First-principles data

Crystal & Space group & Case & Theory & Remark & Result \\
\hline
V$_5$Ga$_2$Si & I4/mcm & aluminum on the gallium site, with 25% aluminum & PBEsol+SOC & - & density of states within about 0.4 eV of the Fermi energy 0.637 states/eV per atom \\
Ca2AgSi3 & Fmmm & - & r²SCAN & - & density of states within about 0.4 eV of the Fermi energy 0.191 states/eV per atom \\
Li$_2$AuSn$_2$ & I4$_1$/amd & - & GGA-PBEsol & - & mean atomic volume 20.4 Å³ per atom \\
GaAlS$_3$ & R3c & - & PET-OMat-S (machine-learned potential) & - & stiffness matrix element C44 27.86 GPa; maximum phonon frequency at Γ (simulation cell) 369.3 cm-1; VRH Poisson's ratio 0.315; polycrystalline longitudinal sound velocity 6.282 km/s; v$_t$ (polycrystal) 3.264 km/s; elastic Debye temperature θ$_D$ 414.1 K \\
Pt4NiAu & P4/mmm & neutral Pt vacancy (next to 4 Au and 8 Pt), 24-atom cell & r²SCAN & - & mean radial displacement of the defect's first coordination shell (positive outward) -0.037 Å; maximum displacement of a host atom from its unrelaxed position 0.064 Å \\
CrFe$_3$Ir$_4$ (100) surface & I4/mmm & film thickness 5.6 Å & GGA-PBEsol & doubtful & surface formation energy 3.24 J/m2 \\
platinum(II) sulfide (PtS) & P4$_2$/m & iodine on the sulfur site, 1-in-16 replacement & MACE-MPA-0 (machine-learned potential) & - & substitution energy 1.76 eV \\
TiMo$_5$PtAl & Pmm2 & neutral titanium vacancy, 32-atom host supercell, chemical potentials taken from the elemental phases & HSE & doubtful: it includes the strain energy of another functional's geometry & defect formation energy 3.78 eV \\